DFT results

Compound, Case, Method, Remark, Result
adsorbed methanol (MeOH) on the bare (110) facet of IrO₂, "undissociated, 0.83 molecules/nm²", r²SCAN+rVV10, the thin slab distorts, "substrate deformation energy E_def,sub 0.12 eV; distortion energy of the adsorbate, E_dist,ads 0.16 eV; interaction energy between the deformed adsorbate and the deformed surface -2.52 eV; nonlocal dispersion component of E_ads -0.28 eV; zero-point vibrational energy difference upon adsorption 0.05 eV; highest harmonic ν̃ of the adsorbate 3149 1/cm"
"RuCp2 adsorbed on bare tetragonal SrTiO3(001), SrO-ended", "undissociated, 0.83 molecules/nm²", r²SCAN+rVV10, the real surface's reconstruction is left out, "substrate deformation energy E_def,sub 0.03 eV; distortion energy of the adsorbate, E_dist,ads 0.03 eV; interaction energy between the deformed adsorbate and the deformed surface -1.05 eV; nonlocal dispersion component of E_ads -0.44 eV"
O2 adsorbed on bare NiO(100), "coverage 0.73 per nm², intact", r²SCAN+rVV10, no Hubbard U, "substrate deformation energy E_def,sub 0.03 eV; distortion energy of the adsorbate, E_dist,ads 0.03 eV; interaction energy between the deformed adsorbate and the deformed surface -0.57 eV; nonlocal dispersion component of E_ads -0.14 eV; zero-point vibrational energy difference upon adsorption 0.04 eV; highest harmonic ν̃ of the adsorbate 1404 1/cm"
EtSH adsorbed on bare anatase TiO2(001), "undissociated, 0.78 molecules/nm²", r²SCAN+rVV10, "the real surface's reconstruction is left out; the surface is metastable, as it has a lower form; at best metastable, as a reacted form is lower in r2SCAN+rVV10; a bond of the surface opens", "substrate deformation energy E_def,sub 0.45 eV; distortion energy of the adsorbate, E_dist,ads 0.07 eV; interaction energy between the deformed adsorbate and the deformed surface -1.64 eV; nonlocal dispersion component of E_ads -0.24 eV"
EtSH adsorbed on bare amorphous Al2O3, "undissociated, 0.90 molecules/nm²", r²SCAN+rVV10, "one small patch, and a learned potential made the glass; at best metastable, as a reacted form is lower in r2SCAN+rVV10", "substrate deformation energy E_def,sub 0.28 eV; distortion energy of the adsorbate, E_dist,ads 0.06 eV; interaction energy between the deformed adsorbate and the deformed surface -1.56 eV; nonlocal dispersion component of E_ads -0.23 eV"
"trisilylamine adsorbed on Si(111), with one Cl on each top Si atom", "undissociated, 0.87 molecules/nm²", r²SCAN+rVV10, -, "substrate deformation energy E_def,sub 0.00 eV; distortion energy of the adsorbate, E_dist,ads 0.02 eV; interaction energy between the deformed adsorbate and the deformed surface -0.36 eV; nonlocal dispersion component of E_ads -0.27 eV"
"EtOH adsorbed on fluorinated wurtzite ZnO(0001), with 5.6 bridging F per nm²", "coverage 0.92 per nm², intact", r²SCAN+rVV10, the slab has an unscreened polarization field; a bond of the surface opens, "substrate deformation energy E_def,sub 0.79 eV; distortion energy of the adsorbate, E_dist,ads 0.12 eV; interaction energy between the deformed adsorbate and the deformed surface -2.32 eV; nonlocal dispersion component of E_ads -0.25 eV"
trisilylamine adsorbed on α-cristobalite SiO2(101) with 4.9 Si-CH3 per nm², "undissociated, 0.61 molecules/nm²", r²SCAN+rVV10, -, "substrate deformation energy E_def,sub 0.02 eV; distortion energy of the adsorbate, E_dist,ads 0.01 eV; interaction energy between the deformed adsorbate and the deformed surface -0.37 eV; nonlocal dispersion component of E_ads -0.28 eV"
W(CO)₆(ads) on clean Ti(0001), "undissociated, 0.84 molecules/nm²", r²SCAN+rVV10, may include a change of the slab's magnetic state; the slab's magnetism is unchecked; the slab's magnetism is probably much exaggerated, "substrate deformation energy E_def,sub 1.34 eV; distortion energy of the adsorbate, E_dist,ads 14.72 eV; interaction energy between the deformed adsorbate and the deformed surface -27.45 eV; nonlocal dispersion component of E_ads -1.00 eV"
WF₆ on the fully Ge–H terminated Ge(110) surface, "undissociated, 0.74 molecules/nm²", r²SCAN+rVV10, "the gap nearly closes, so it's sensitive to the cell and method", "substrate deformation energy E_def,sub 0.00 eV; distortion energy of the adsorbate, E_dist,ads 0.00 eV; interaction energy between the deformed adsorbate and the deformed surface -0.25 eV; nonlocal dispersion component of E_ads -0.17 eV"
SiH(NMe2)3 adsorbed on bare In0.5Ga0.5As(110), "undissociated, 0.69 molecules/nm²", r²SCAN+rVV10, the alloy is an ordered stand-in, "substrate deformation energy E_def,sub 0.19 eV; distortion energy of the adsorbate, E_dist,ads 0.24 eV; interaction energy between the deformed adsorbate and the deformed surface -1.50 eV; nonlocal dispersion component of E_ads -0.54 eV"
NH₂ on AlN(101̄0) capped by one F per surface Al and one H per surface N, "undissociated, 1.08 molecules/nm²", r²SCAN+rVV10, -, "substrate deformation energy E_def,sub 0.06 eV; distortion energy of the adsorbate, E_dist,ads 0.02 eV; interaction energy between the deformed adsorbate and the deformed surface -0.66 eV; nonlocal dispersion component of E_ads -0.11 eV; zero-point vibrational energy difference upon adsorption 0.07 eV; highest harmonic ν̃ of the adsorbate 3493 1/cm"
"O₂/β-Si₃N₄(101̄0) adsorption system, bare surface", "undissociated, 0.76 molecules/nm²", r²SCAN+rVV10, a bond of the surface opens, "substrate deformation energy E_def,sub 1.94 eV; distortion energy of the adsorbate, E_dist,ads 1.80 eV; interaction energy between the deformed adsorbate and the deformed surface -8.05 eV; nonlocal dispersion component of E_ads -0.07 eV; zero-point vibrational energy difference upon adsorption 0.07 eV; highest harmonic ν̃ of the adsorbate 929 1/cm"
EtNH2 adsorbed on bare monoclinic HfO2(-111), "undissociated, 0.76 molecules/nm²", r²SCAN+rVV10, -, "substrate deformation energy E_def,sub 0.33 eV; distortion energy of the adsorbate, E_dist,ads 0.04 eV; interaction energy between the deformed adsorbate and the deformed surface -2.06 eV; nonlocal dispersion component of E_ads -0.32 eV"
CoCp2 adsorbed on bare GaN(10-10), "undissociated, 1.01 molecules/nm²", r²SCAN+rVV10, "partly dissociated, with a bond stretched by over 18%", "substrate deformation energy E_def,sub 1.11 eV; distortion energy of the adsorbate, E_dist,ads 5.05 eV; interaction energy between the deformed adsorbate and the deformed surface -7.88 eV; nonlocal dispersion component of E_ads -0.76 eV"
bis(dimethylamino)dimethylsilane (BDMADMS) adsorbed on the bare Pd(111) surface, "undissociated, 0.95 molecules/nm²", r²SCAN+rVV10, -, "substrate deformation energy E_def,sub 0.09 eV; distortion energy of the adsorbate, E_dist,ads 0.64 eV; interaction energy between the deformed adsorbate and the deformed surface -2.68 eV; nonlocal dispersion component of E_ads -0.97 eV"
SiH2(NEt2)2 adsorbed on bare bixbyite In2O3(111), "coverage 0.56 per nm², intact", r²SCAN+rVV10, "at best metastable, as a reacted form is lower in r2SCAN+rVV10", "substrate deformation energy E_def,sub 1.08 eV; distortion energy of the adsorbate, E_dist,ads 3.70 eV; interaction energy between the deformed adsorbate and the deformed surface -6.96 eV; nonlocal dispersion component of E_ads -0.95 eV"
Si(CH3)3N(CH3)2(ads) on clean Au(111), "undissociated, 0.86 molecules/nm²", r²SCAN+rVV10, the real surface's reconstruction is left out, "substrate deformation energy E_def,sub 0.05 eV; distortion energy of the adsorbate, E_dist,ads 0.13 eV; interaction energy between the deformed adsorbate and the deformed surface -1.18 eV; nonlocal dispersion component of E_ads -0.64 eV"
CF2=CF-CF=CF2 adsorbed on pristine Al(111), "undissociated, 0.91 molecules/nm²", r²SCAN+rVV10, "at best metastable, as a reacted form is lower in r2SCAN+rVV10", "substrate deformation energy E_def,sub 0.15 eV; distortion energy of the adsorbate, E_dist,ads 3.44 eV; interaction energy between the deformed adsorbate and the deformed surface -4.71 eV; nonlocal dispersion component of E_ads -0.38 eV"
"(EtCp)2Ru/Cu(100), bare surface", "undissociated, 0.99 molecules/nm²", r²SCAN+rVV10, "partly dissociated, with a bond stretched by over 18%", "substrate deformation energy E_def,sub 0.14 eV; distortion energy of the adsorbate, E_dist,ads 5.68 eV; interaction energy between the deformed adsorbate and the deformed surface -7.02 eV; nonlocal dispersion component of E_ads -1.20 eV"
"WOCl₄/monoclinic ZrO₂(1̄11) adsorption system, bare surface", "undissociated, 0.75 molecules/nm²", r²SCAN+rVV10, "partly dissociated, with a bond stretched by over 18%", "substrate deformation energy E_def,sub 1.73 eV; distortion energy of the adsorbate, E_dist,ads 2.51 eV; interaction energy between the deformed adsorbate and the deformed surface -7.37 eV; nonlocal dispersion component of E_ads -0.58 eV; zero-point vibrational energy difference upon adsorption 0.02 eV; highest harmonic ν̃ of the adsorbate 1011 1/cm"
tetrakis(dimethylamino)tin(IV) adsorbed on clean nickel(111), "undissociated, 1.20 molecules/nm²", r²SCAN+rVV10, -, "substrate deformation energy E_def,sub 0.25 eV; distortion energy of the adsorbate, E_dist,ads 2.70 eV; interaction energy between the deformed adsorbate and the deformed surface -6.35 eV; nonlocal dispersion component of E_ads -1.38 eV"
RuCp2 adsorbed on amorphous Ta2O5 with 4.7 OH per nm², "undissociated, 0.79 molecules/nm²", r²SCAN+rVV10, "one small patch, and a learned potential made the glass; the surface is metastable, as it has a lower form", "substrate deformation energy E_def,sub 0.13 eV; distortion energy of the adsorbate, E_dist,ads 0.01 eV; interaction energy between the deformed adsorbate and the deformed surface -1.27 eV; nonlocal dispersion component of E_ads -0.58 eV"
trifluoroacetylacetone (enol) adsorbed on bare C54-TiSi2(001), "undissociated, 0.64 molecules/nm²", r²SCAN+rVV10, "the thin slab distorts; the surface is metastable, as it has a lower form", "substrate deformation energy E_def,sub 0.35 eV; distortion energy of the adsorbate, E_dist,ads 4.26 eV; interaction energy between the deformed adsorbate and the deformed surface -7.65 eV; nonlocal dispersion component of E_ads -0.57 eV"